Simulation summary

crystal	symmetry	case	observed	method	remark	result
MgCdHgZnS4	I-4	-	-	SOGGA	-	compression modulus 66 GPa
Al2BAs3	Imm2	substitutional selenium impurity at the arsenic site (next to 2 Al and 2 B), 1 in 27	-	DD-RSH-CAM	-	calculated largest spacing between adjacent energy levels near the Fermi level 0.732 eV; calculated highest occupied to lowest unoccupied eigenvalue gap 0.377 eV; net μ_spin per cell 1 μB; largest single-site spin moment (m_max) 0.279 μB
HfTe4	P4/mcc	-	-	r2SCAN	-	second-order elastic constant C33 77.61 GPa; second-order elastic constant C44 15.00 GPa; ν_VRH 0.182; v_L (polycrystal) 2.935 km s⁻¹; isotropic aggregate V_S 1.830 km s⁻¹; Debye temperature derived from elastic moduli 188.3 K
WCr	-	(001) film, about 13 Å thick ({110} on the underlying cubic axes), with V for the outermost Cr	-	HSE06	-	density of states within about 0.2 eV of the Fermi energy 0.481 states/eV per atom
TiCu3O4	Cm	(010) surface, 7.3 Å film	-	r2SCAN	-	⟨d_NN⟩ 1.813 angstrom; film thickness t from the outermost nuclear positions 7.235 angstrom; shortest interatomic distance 1.752 angstrom
KNCO	R3m	(11-20)-oriented surface, 10.4 Å film	-	r2SCAN+rVV10	-	E_vac − E_VBM 5.71 eV
VTiO4	Pmma	(110)-oriented surface, 6.6 Å film	-	PBEsol	-	E_vac − E_F 5.14 eV
CuCoY4S2	Pm	-	-	MACE-MPA-0 (machine-learned potential)	-	mean atomic volume 21.3 Å³ per atom
3R-WS2	R3m	sheet, 2 layers	bulk WS2 (3R, R3m): smallest direct gap = 2.06 eV (77 K, A exciton transition energy, exciton binding not added)	HSE06+D3(BJ)	-	calculated min. direct gap 2.270 eV
Pt2FeTa	I4/mmm	(100)-oriented surface, 3.8 Å film	-	HISS	-	density of states within about 0.2 eV of the Fermi energy 0.490 states/eV per atom; largest single-site spin moment (m_max) 3.477 μB
Al3IrTa2	P63/mmc	neutral iridium vacancy, 36-atom cell, from the pure elements	-	r2SCAN+SOC	doubtful: it includes the strain energy of another functional's geometry	defect formation enthalpy ΔH_f 3.50 eV
Tl2O2ClBr	Pmm2	sheet, 1 layer	-	r2SCAN+D3(BJ)	-	cleaving energy 0.22 J/m²